Pt(111) (clean surface), Cl atom (in Cl3MoO; bonded to Mo) of the adsorbed product of the step MoOCl4 → MoOCl3* + Cl*, 0.94 nm⁻² coverage / r²SCAN ΔSCF on r²SCAN+rVV10 geometries (remark: not checked against measurements; the program warned about the relaxation's electronic state; the product may have lower forms) / Cl 2p3/2 BE shift, initial-state part (adsorbate-free surface WF added, reference: Cl bonded to Mo in gas-phase MoOCl4): -0.53 eV